DFT results

| formula | symmetry | system | functional | remark | result |
|---|---|---|---|---|---|
| Ti₄GaN₃(101̄2) surface | P6₃/mmc | - | r2SCAN | - | surface energy 2.10 J/m2 |
| Ni₅Sc₆(123) surface | Immm | ISPIN = 1 | r2SCAN | - | surface energy 1.43 J/m2 |
| Ti₄NdSr₂NaO₁₂(103) surface | P4̄2m | - | r2SCAN+rVV10 | - | surface energy 1.52 J/m2 |
| MgAg₂GeS₄ | I4̄ | - | r2SCAN's bands fitted to HSE06's (with spin-orbit coupling) | - | band gap of the bands used, in HSE06 with spin-orbit coupling 2.45 eV |
| Bi₂Ba₂O₅ | P2₁/c | - | r2SCAN | - | shear modulus 25 GPa; Young's modulus 64 GPa |
| Sn₅O₆ | P2₁/c | - | HSE06 | - | computed least direct gap 2.25 eV |
| Mg₂GeSiN₄ | Pc | - | r2SCAN | - | formation energy -1.05 eV/atom |
| Sr₄LaO₁₀B₃ | Cm | - | r2SCAN | - | formation energy -3.17 eV/atom |
| SrPbO2 | P21/m | (001) surface | r2SCAN | - | surface energy 0.06 J/m2 |
| InHf₅ | Cmmm | - | Eliashberg theory (on r2SCAN's linear response, with PBEsol's spin-orbit correction) | - | coherence length without defects in r2SCAN, with any correction for spin-orbit coupling 22 nm; product of λ and the phonons' mean square energy in r2SCAN, with any correction for spin-orbit coupling 140 meV²; logarithmic mean energy of the phonons that couple in r2SCAN, with any correction for spin-orbit coupling 10.3 meV |
| Ho5S7 | C2/m | - | r2SCAN, from the optical spectrum | - | plasma energy of the free electrons 2.23 eV |
| Al₃CuP₂Se₂ | P4̄m2 | - | a model fitted to full electron-phonon transport (PBEsol, on bands fitted to HSE06's, with spin-orbit coupling) | not converged | best power factor with holes, as a mean over directions, by a model fitted to full matrix elements 13 μW/(cm K²) |